Computed values

- Hg3GaAsSCl4 (P63mc): r2SCAN+rVV10 mean atomic volume 27 Å³ per atom
- HfZr2 (Pnma): r2SCAN mean atomic volume 23 Å³ per atom
- CsPt4O8 (R-3m): r2SCAN mean atomic volume 19 Å³ per atom
- FeAl2F9 (P-3m1): r2SCAN+U mean atomic volume 13 Å³ per atom